DFT results

gaseous AlCl2(OiPr)⁺, doublet, cation of: dichloro(isopropoxo)aluminium; ωB97X-D3(BJ); Al-Cl distance (center to ligand): 2.028 Å; Al-O distance: 1.803 Å; Cl-Al-Cl angle: 136 degrees; smallest Cl-Al-O angle: 111 degrees; largest Cl-Al-O angle: 113 degrees
gaseous AlCl2(SMe)⁺, doublet, cation of: dichloro(methanethiolato)aluminium; ωB97X-D3(BJ); Al-Cl distance (center to ligand): 2.026 Å; Al-S distance: 2.334 Å; Cl-Al-Cl angle: 138 degrees; smallest Cl-Al-S angle: 110 degrees; largest Cl-Al-S angle: 112 degrees
reaction intermediate of TaCl₅ + AlH(CH₃)₂ → TaHCl₄ + Al(CH₃)₂Cl (ligand exchange, gas phase), S = 0, new bonds formed and old bonds not yet broken; ωB97X-D3(BJ); Al-Cl distance (bond that the reaction forms): 2.28 Å; Al-Cl Mayer bond order (bond that the reaction forms): 0.63
gaseous AlCl2(OSiH3); PBE0-D3(BJ); Al-Cl distance (centre to ligand): 2.071 Å; Al-O distance (centre to ligand): 1.659 Å; intrinsic atomic orbital charge on the central Al: 1.21 e; Bader charge on the central Al: 2.46 e
gaseous AlCl2(NEtMe), name: dichloro(ethylmethylamido)aluminium; ωB97X-D3(BJ); Al-Cl distance (center to ligand): 2.084 Å; Al-N distance: 1.750 Å; Cl-Al-Cl angle: 119 degrees; smallest Cl-Al-N angle: 120 degrees; largest Cl-Al-N angle: 121 degrees
pre-reactive complex in the gas-phase insertion reaction of AlCl₃ with SiCl₂ to give Al(SiCl₃)Cl₂, S = 0; ωB97X-D3(BJ); Al-Cl distance (bond that the reaction breaks): 2.23 Å; Al-Cl Mayer bond order (bond that the reaction breaks): 0.74; Al-Si distance (bond that the reaction forms): 3.25 Å; Al-Si Mayer bond order (bond that the reaction forms): 0.03; Si-Cl distance (bond that the reaction forms): 2.37 Å; Si-Cl Mayer bond order (bond that the reaction forms): 0.63
protonolysis reaction AlF₃(g) + HCl(g) → AlClF₂(g) + HF(g); ωB97X-D3(BJ); Al-Cl distance (new bond in the first product): 2.06 Å; Al-Cl Mayer bond order (new bond in the first product): 1.27; Hirshfeld charge on the Al in the first product: 0.75 e; H-F distance (new bond in the second product): 0.93 Å; H-F Mayer bond order (new bond in the second product): 0.97
gas-phase AlCl₃ + CH₃ → AlCl₂ + CH₃Cl abstraction transition state, on the doublet potential energy surface; ωB97X-D3(BJ); Al-Cl distance (breaking bond): 2.22 Å; Al-Cl Mayer bond order (breaking bond): 0.93; C-Cl distance (forming bond): 2.03 Å; C-Cl Mayer bond order (forming bond): 0.56
gaseous AlCl2(NHtBu); PBE0-D3(BJ); Al-Cl distance (centre to ligand): 2.088 Å; Al-N distance (centre to ligand): 1.749 Å; intrinsic atomic orbital charge on the central Al: 1.08 e; Bader charge on the central Al: 2.41 e
gaseous AlCl(OH)2⁻, doublet, anion of: chlorodihydroxoaluminium; ωB97X-D3(BJ); Al-Cl distance: 2.246 Å; Al-O distance (center to ligand): 1.769 Å; smallest Cl-Al-O angle: 105 degrees; largest Cl-Al-O angle: 112 degrees; O-Al-O angle: 108 degrees